{"compound": "Mo3W4", "space_group": "No. 139", "method": "DFT-r2SCAN", "reflectance (450 nm) [%]": 54, "reflectance (550 nm) [%]": 57, "reflectance (633 nm) [%]": 58, "reflectance (650 nm) [%]": 57}